Li2Br3O2(ClO2) (space group P-1)
functional: r2SCAN+rVV10
energy of formation: -0.62 eV per atom

Ba2Mg(BO3)2 (space group R-3m)
functional: HSE06
energy of formation: -2.87 eV per atom

monoclinic BaSbI (space group P2_1/m)
functional: HSE06+D3
energy of formation: -1.54 eV per atom

inverse perovskite Ba3PbO
functional: r2SCAN+rVV10
energy of formation: -1.65 eV per atom